Simulation summary

[DFT (r2SCAN)] Ni12Cu2Si7 (P-6): ρλ product along the least favorable axis = 17.5 ×10⁻¹⁶ Ω m²
[DFT (r2SCAN)] Sr-Rh-Al compound SrRh2Al3 (Cmcm): ρλ product along the least favorable axis = 26.4 ×10⁻¹⁶ Ω m²
[r2SCAN+U] strontium nickel rhodium oxide (Sr3NiRh2O9) (P-3m1): ρλ product along the least favorable axis = 81.6 ×10⁻¹⁶ Ω m², spin polarisation of the current = -100 %
[DFT (r2SCAN)] zirconium gallium silicide (Zr5Ga2Si2) (Cmce): ρλ product along the least favorable axis = 46.6 ×10⁻¹⁶ Ω m²
[DFT (r2SCAN)] Pd3PtBi4 (Cm): ρλ product along the least favorable axis = 17.7 ×10⁻¹⁶ Ω m²
[DFT (r2SCAN)] Sr-Mg-In compound SrMgIn2 (Cmcm): ρλ product along the least favorable axis = 25.6 ×10⁻¹⁶ Ω m²
[DFT (r2SCAN)] Sc-Fe-Ru compound Sc2FeRu3 (R-3m): ρλ product along the least favorable axis = 15.8 ×10⁻¹⁶ Ω m², spin polarisation of the current = -5 %
[DFT (r2SCAN)] Sc-Ni-Cu-Al compound Sc3Ni2CuAl3 (P-62m): ρλ product along the least favorable axis = 19.6 ×10⁻¹⁶ Ω m²
[DFT (r2SCAN)] cerium titanium germanide (CeTiGe) (I4/mmm): ρλ product along the least favorable axis = 119 ×10⁻¹⁶ Ω m², spin polarisation of the current = 21 %
[r2SCAN+rVV10] Y6Sb2PTe3 (C2/m): ρλ product along the least favorable axis = 52.9 ×10⁻¹⁶ Ω m²
[DFT (r2SCAN)] Cr-Mn-Pt compound CrMnPt6 (P4/mmm): ρλ product along the least favorable axis = 19.9 ×10⁻¹⁶ Ω m²
[DFT (r2SCAN)] V-Co-Ir compound V4Co2Ir3 (C2/m): ρλ product along the least favorable axis = 25.5 ×10⁻¹⁶ Ω m²
[DFT (r2SCAN)] strontium aluminum vanadium oxide (Sr3Al2VO9) (P-3m1): ρλ product along the least favorable axis = 503 ×10⁻¹⁶ Ω m²
[r2SCAN+rVV10] strontium platinum bismuth nitride (Sr2PtBiN) (P4/mmm): ρλ product along the least favorable axis = 187 ×10⁻¹⁶ Ω m²
[DFT (r2SCAN)] europium zinc arsenide (EuZn2As2) (P-3m1): ρλ product along the least favorable axis = 433 ×10⁻¹⁶ Ω m², spin polarisation of the current = 70 %
[DFT (r2SCAN)] Pd-Cu-Bi compound Pd6Cu5Bi (Cmmm): ρλ product along the least favorable axis = 20.7 ×10⁻¹⁶ Ω m²